1. ordered Na1.5Li0.5US3 [C2/m, no. 12]: DFT-r2SCAN degree of transport spin polarisation 100 %
2. Na2TiSnF8 [Cmmm], 119Sn Mössbauer spectrum: DFT-r2SCAN Sn Mössbauer shift δ (w.r.t. CaSnO3 or SnO2) 4.34 mm/s, Mössbauer quadrupole splitting of tin 1.97 mm/s, electric field gradient Vzz at Sn -23.4 ×10²¹ V/m², EFG asymmetry parameter η at the Sn site 0.30